Calculated properties

crystal  space group  functional  result
Na3Ba2PaS6  C2/m  r²SCAN+rVV10 shifted to the HSE06 gap  index of refraction at 589 nm for light polarized perpendicular to the ab-plane 2.18; refractive index nb at 589 nm 2.25; index of refraction along a at a wavelength of 589 nm 2.26
Sr4PbO5  I4  r²SCAN shifted to the HSE06 gap  n⊥c (λ = 589 nm) 2.13; RI at 589 nm (along c) 2.16
indium tin selenide In2SnSe5  P1  r²SCAN+rVV10 shifted to the HSE06 gap  RI at 589 nm (vibration direction 22° from b) 2.76; n (λ = 589 nm, E at 41° to c) 3.02; 589 nm refractive index along an indicatrix axis inclined at 16° to a 3.16
barium telluride BaTe2  I4/mcm  r²SCAN+rVV10 shifted to the HSE06 gap  n⊥c (λ = 589 nm) 3.58; RI at 589 nm (along c) 2.66
Mo2TeSe3  P3m1  r²SCAN+rVV10 shifted to the HSE06 gap  n⊥c (λ = 589 nm) 4.87; RI at 589 nm (along c) 3.69
double perovskite Sr2DyNbO6  -  r²SCAN shifted to the HSE06 gap  refractive index at 589 nm nearly normal to the ab plane 2.05; refractive index nb at 589 nm 2.05; 589 nm refractive index along an indicatrix axis inclined at 9° to a 2.06
manganese vanadium fluoride MnVF5  C2/c  r²SCAN+U shifted to the HSE06 gap  RI at 589 nm (along c) 1.48; refractive index nb at 589 nm 1.54; refractive index at 589 nm normal to the bc plane 1.59
Na2IrCuH6  P-3m1  r²SCAN shifted to the HSE06 gap  n⊥c (λ = 589 nm) 1.89; RI at 589 nm (along c) 2.29
BaBeP2O7  P-1  r²SCAN shifted to the HSE06 gap  RI at 589 nm (vibration direction 31° from b) 1.64; 589 nm refractive index along an indicatrix axis inclined at 25° to a 1.66; n (λ = 589 nm, E at 36° to c) 1.66
LaGeF7  P21/c  r²SCAN shifted to the HSE06 gap  index of refraction at 589 nm for light polarized perpendicular to the ab-plane 1.46; refractive index nb at 589 nm 1.46; index of refraction along a at a wavelength of 589 nm 1.48
gallium tin fluoride GaSnF4  C2/m  r²SCAN shifted to the HSE06 gap  589 nm refractive index along an indicatrix axis inclined at 6° to a 1.77; refractive index nb at 589 nm 1.79; refractive index at 589 nm nearly normal to the ab plane 1.84
strontium hafnium oxide SrHfO3  Cmcm  r²SCAN shifted to the HSE06 gap  index of refraction along a at a wavelength of 589 nm 1.98; refractive index nb at 589 nm 2.00; RI at 589 nm (along c) 1.99
sodium cerium actinium selenide Na2CeAcSe4  P2/m  r²SCAN+rVV10 shifted to the HSE06 gap  refractive index at 589 nm normal to the bc plane 2.14; refractive index nb at 589 nm 2.24; RI at 589 nm (along c) 2.25
K3Ba2NpO6  C2/m  r²SCAN shifted to the HSE06 gap  index of refraction at 589 nm for light polarized perpendicular to the ab-plane 1.79; index of refraction along a at a wavelength of 589 nm 1.84; refractive index nb at 589 nm 1.86
V4O9  Cmmm  r²SCAN+U shifted to the HSE06 gap  index of refraction along a at a wavelength of 589 nm 2.71; refractive index nb at 589 nm 2.38; RI at 589 nm (along c) 3.11
spodiosite-type Ca2CrO4Cl  -  r²SCAN+U shifted to the HSE06 gap  index of refraction along a at a wavelength of 589 nm 1.96; refractive index nb at 589 nm 1.92; RI at 589 nm (along c) 1.94
strontium copper uranium oxide Sr2CuUO6  C2/m  r²SCAN shifted to the HSE06 gap  refractive index at 589 nm normal to the bc plane 2.06; refractive index nb at 589 nm 2.17; RI at 589 nm (along c) 2.20
strontium aluminum molybdenum oxide Sr2AlMoO6  I4/mmm  r²SCAN+U shifted to the HSE06 gap  n⊥c (λ = 589 nm) 2.24; RI at 589 nm (along c) 2.36
C4H8AgNO4S2  P21/c  r²SCAN+rVV10 shifted to the HSE06 gap  refractive index nb at 589 nm 1.80; index of refraction along a at a wavelength of 589 nm 1.85; index of refraction at 589 nm for light polarized perpendicular to the ab-plane 1.88
magnesium nickel oxide Mg7NiO8  P4/mmm  r²SCAN+U shifted to the HSE06 gap  n⊥c (λ = 589 nm) 1.77; RI at 589 nm (along c) 1.74
Na2V3SeS6  Amm2  r²SCAN shifted to the HSE06 gap  index of refraction along a at a wavelength of 589 nm 4.31; refractive index nb at 589 nm 2.88; RI at 589 nm (along c) 2.28
cesium rubidium hafnium oxide CsRbHfO3  C2/c  r²SCAN shifted to the HSE06 gap  index of refraction along a at a wavelength of 589 nm 1.75; index of refraction at 589 nm for light polarized perpendicular to the ab-plane 1.80; refractive index nb at 589 nm 1.81
Cs3SnPS7  P-1  r²SCAN+rVV10 shifted to the HSE06 gap  589 nm refractive index along an indicatrix axis inclined at 13° to a 2.06; n (λ = 589 nm, E at 41° to c) 2.12; n (λ = 589 nm, E at 50° to c) 2.27
cadmium beryllium oxide CdBeO2  Pna21  r²SCAN shifted to the HSE06 gap  index of refraction along a at a wavelength of 589 nm 1.99; refractive index nb at 589 nm 2.05; RI at 589 nm (along c) 2.04
C13H16N2O2S  P-1  r²SCAN+rVV10 shifted to the HSE06 gap  589 nm refractive index along an indicatrix axis inclined at 29° to a 1.57; RI at 589 nm (vibration direction 25° from b) 1.93; n (λ = 589 nm, E at 39° to c) 2.15
silver mercury indium sulfide AgHg2InS4  I-42m  r²SCAN+rVV10 shifted to the HSE06 gap  n⊥c (λ = 589 nm) 2.76; RI at 589 nm (along c) 2.70
ZnGaAlSe4  I-4  r²SCAN shifted to the HSE06 gap  n⊥c (λ = 589 nm) 2.62; RI at 589 nm (along c) 2.63
TmNiO3 perovskite  P21/c  r²SCAN+U shifted to the HSE06 gap  refractive index at 589 nm nearly normal to the ab plane 2.48; refractive index nb at 589 nm 2.55; 589 nm refractive index along an indicatrix axis inclined at 8° to a 2.73
calcium yttrium aluminum oxide CaYAl3O7  Cmm2  r²SCAN shifted to the HSE06 gap  index of refraction along a at a wavelength of 589 nm 1.75; refractive index nb at 589 nm 1.72; RI at 589 nm (along c) 1.72
Rb2AsO3F  Pnma  r²SCAN shifted to the HSE06 gap  index of refraction along a at a wavelength of 589 nm 1.53; refractive index nb at 589 nm 1.58; RI at 589 nm (along c) 1.58
beryllium gallium telluride BeGa2Te4  I-4  r²SCAN shifted to the HSE06 gap + spin-orbit coupling  n⊥c (λ = 589 nm) 3.51; RI at 589 nm (along c) 3.43
Nb2TeO8  C2/m  r²SCAN shifted to the HSE06 gap  589 nm refractive index along an indicatrix axis inclined at 34° to a 1.97; refractive index nb at 589 nm 2.01; n (λ = 589 nm, E at 41° to c) 2.12